Simulation summary

1. Ca₄MnO₅ [I4/mmm]: r²SCAN+U atomic volume 13.2 A^3/atom
2. Y₃Pt₂HgPb₃ [I-4m2], no spin: r2SCAN meta-GGA atomic volume 26.1 A^3/atom
3. MnNb₂TeS₃ [Cc]: r²SCAN+rVV10 atomic volume 19.5 A^3/atom
4. Cr₂CCl₂ [R-3m]: r²SCAN+rVV10 atomic volume 14.7 A^3/atom
5. Tl₂MoCl₆ [I4/mmm]: r²SCAN+rVV10 atomic volume 25.9 A^3/atom
6. Cs₇Sm₂Zn₇ [P-3m1]: r2SCAN meta-GGA atomic volume 59.9 A^3/atom
7. H4P3O2Br7 [P1]: r²SCAN+rVV10 atomic volume 23.7 A^3/atom
8. KPd₂P₂ [I4/mmm], no spin: r2SCAN meta-GGA atomic volume 21.4 A^3/atom